Calculations on an Al vacancy near the interface of Si3N4 on the polar faces of Al0.25Ga0.75N (1.4 Å into the Al0.25Ga0.75N from interface 2, the N face, (000-1), of Al0.25Ga0.75N against Si3N4, at a site bonded to 4 N) with HISS (remark: one site in one model; includes a wider rearrangement of the stack; the same calculation in HSE06 missed its lab check) yield a thermodynamic charge-state transition energy (+3/+1) from the valence band top of Al0.25Ga0.75N of 1.51 eV and a thermodynamic charge-state transition energy (+1/-1) from the valence band top of Al0.25Ga0.75N of 2.38 eV.